Computed values

phosphosilicate glass with one P to eight Si (modelled as Si32P4O74), one NO molecule, at one cell's bottleneck, in a ring of 6 Si, 2 P and 8 O atoms, centred 1.5 Å from the nearest atom of the undisturbed glass, closest contact N to O 2.16 Å
functional: rev-vdW-DF2 on r2SCAN+rVV10 geometries
remark: not checked against measurements; the glass is a bond-switching model; the search can miss sites where the gas takes an electron or reacts
barrier to permeation (highest point of the easiest path through the glass, relative to the free gas): 0.87 eV
barrier to diffusion (highest point of the easiest path through the glass, relative to the lowest site): 1.13 eV

amorphous-phase CaMgSi2O6, one H2 molecule, at one cell's bottleneck, in a ring of 2 Ca, 1 Mg, 4 Si and 7 O atoms, centred 1.47 Å from the nearest atom of the undisturbed glass, closest contact H to O 1.75 Å
functional: r2SCAN+rVV10
remark: not checked against measurements; a learned potential made the glass; bonds of the glass change
barrier to permeation (highest point of the easiest path through the glass, relative to the free gas): 0.95 eV
barrier to diffusion (highest point of the easiest path through the glass, relative to the lowest site): 1.15 eV
zero-point correction to the barrier to permeation: 0.18 eV

amorphous silicon nitride with excess silicon and 13 at.% incorporated H (SiN:H, simulated as Si52N56H16), one H2 molecule, at one cell's bottleneck, centred 1.35 Å from the nearest atom of the undisturbed glass, closest contact H to H 1.55 Å
functional: r2SCAN+rVV10
remark: not checked against measurements; the glass is a bond-switching model; what the saddle joins is unconfirmed; a lower path may be missing; the top is approximate, as no saddle converged
barrier to permeation (highest point of the easiest path through the glass, relative to the free gas): 2.12 eV
barrier to diffusion (highest point of the easiest path through the glass, relative to the lowest site): 2.22 eV
zero-point correction to the barrier to permeation: 0.19 eV

amorphous-phase Ga2O3, one Kr atom
functional: r2SCAN on r2SCAN+rVV10 geometries
remark: not checked against measurements; a learned potential made the glass; in some cells a lower path may be missing, or the barrier is only a lower bound for its path
barrier to permeation (highest point of the easiest path through the glass, relative to the free gas, median over 5 cells): 5.10 eV
barrier to diffusion (highest point of the easiest path through the glass, relative to the lowest site, median over 5 cells): 3.50 eV

amorphous-phase GeO2, one H2 molecule, at one cell's bottleneck, in a ring of 11 Ge and 11 O atoms, centred 2.15 Å from the nearest atom of the undisturbed glass, closest contact H to O 2.08 Å
functional: rev-vdW-DF2 on r2SCAN+rVV10 geometries
remark: not checked against measurements; a learned potential made the glass
barrier to permeation (highest point of the easiest path through the glass, relative to the free gas): 0.65 eV
barrier to diffusion (highest point of the easiest path through the glass, relative to the lowest site): 0.76 eV

amorphous Y2Si2O7, one triplet O2 molecule, at one cell's bottleneck, centred 1.75 Å from the nearest atom of the undisturbed glass, closest contact O to O 2.23 Å
functional: rev-vdW-DF2 on r2SCAN+rVV10 geometries
remark: not checked against measurements; a learned potential made the glass; bonds of the glass change; the search can miss sites where the gas takes an electron or reacts; what the saddle joins is unconfirmed; the barrier is only a lower bound for its path; the gas is partly an ion, which semilocal DFT favours; some of the gas's spin passes to the glass; one of the path's saddles is unconfirmed, so the barrier may be too low; a lower path may be missing
barrier to permeation (highest point of the easiest path through the glass, relative to the free gas): 2.69 eV
barrier to diffusion (highest point of the easiest path through the glass, relative to the lowest site): 2.33 eV

amorphous-phase As2Se3, one NO molecule
functional: PBE0-D3(BJ) on r2SCAN+rVV10 geometries
remark: not checked against measurements; a learned potential made the glass; the search can miss sites where the gas takes an electron or reacts; in some cells a lower path may be missing, or what the saddle joins is unconfirmed, or the gas is partly an ion, which semilocal DFT favours, or the gas only turns or shifts at the saddle, or the barrier is only a lower bound for its path
barrier to permeation (highest point of the easiest path through the glass, relative to the free gas, median over 5 cells): 0.61 eV
barrier to diffusion (highest point of the easiest path through the glass, relative to the lowest site, median over 5 cells): 0.77 eV

amorphous-phase Na2Si2O5, one H2O molecule, at one cell's bottleneck, in a ring of 4 Na, 2 Si and 6 O atoms, centred 1.45 Å from the nearest atom of the undisturbed glass, closest contact H to O 1.53 Å
functional: r2SCAN on r2SCAN+rVV10 geometries
remark: not checked against measurements; a learned potential made the glass; bonds of the glass change; for the intact gas, which may also react with the glass; a lower path may be missing
barrier to permeation (highest point of the easiest path through the glass, relative to the free gas): -0.15 eV
barrier to diffusion (highest point of the easiest path through the glass, relative to the lowest site): 1.00 eV

x = 1.75 composition of a-SiOₓ modeled by Si40O70, one triplet O2 molecule, at one cell's bottleneck, in a ring of 7 Si and 6 O atoms, centred 2.16 Å from the nearest atom of the undisturbed glass, closest contact O to O 2.48 Å
functional: PBE0-D3(BJ) on r2SCAN+rVV10 geometries
remark: not checked against measurements; the glass is a bond-switching model; the search can miss sites where the gas takes an electron or reacts
barrier to permeation (highest point of the easiest path through the glass, relative to the free gas): 0.94 eV
barrier to diffusion (highest point of the easiest path through the glass, relative to the lowest site): 1.19 eV

amorphous-phase GeS2, one Kr atom, at one cell's bottleneck, centred 2.32 Å from the nearest atom of the undisturbed glass, closest contact Kr to S 3.10 Å
functional: PBE0-D3(BJ) on r2SCAN+rVV10 geometries
remark: not checked against measurements; a learned potential made the glass
barrier to permeation (highest point of the easiest path through the glass, relative to the free gas): 0.52 eV
barrier to diffusion (highest point of the easiest path through the glass, relative to the lowest site): 0.87 eV

amorphous-phase InGaZnO4, one Ar atom, at one cell's bottleneck, in a ring of 3 Ga, 2 In and 5 O atoms, centred 1.79 Å from the nearest atom of the undisturbed glass, closest contact Ar to O 2.47 Å
functional: PBE0-D3(BJ) on r2SCAN+rVV10 geometries
remark: not checked against measurements; a learned potential made the glass; bonds of the glass change; a lower path may be missing
barrier to permeation (highest point of the easiest path through the glass, relative to the free gas): 4.95 eV
barrier to diffusion (highest point of the easiest path through the glass, relative to the lowest site): 4.25 eV

amorphous-phase SnO2, one N2 molecule, at one cell's bottleneck, in a ring of 6 Sn and 6 O atoms, centred 1.32 Å from the nearest atom of the undisturbed glass, closest contact N to O 2.26 Å
functional: rev-vdW-DF2 on r2SCAN+rVV10 geometries
remark: not checked against measurements; a learned potential made the glass; bonds of the glass change; for the intact gas, which may also react with the glass; a lower path may be missing
barrier to permeation (highest point of the easiest path through the glass, relative to the free gas): 5.42 eV
barrier to diffusion (highest point of the easiest path through the glass, relative to the lowest site): 3.08 eV